Computed values

r2SCAN+U run on Rb3CoO3Br in No. 2 finished: formation energy = -1.51 eV/atom
r2SCAN run on zirconium copper boride (ZrCuB) in No. 47 finished: formation energy = -0.52 eV/atom
r2SCAN run on iron chromium selenide (FeCr2Se4) in No. 12 finished: formation energy = -0.69 eV/atom
r2SCAN run on As in P2/m finished: formation energy = 0.01 eV/atom [experiment: As (yellow): formation enthalpy 14.6 kJ/mol (relative to gray arsenic)]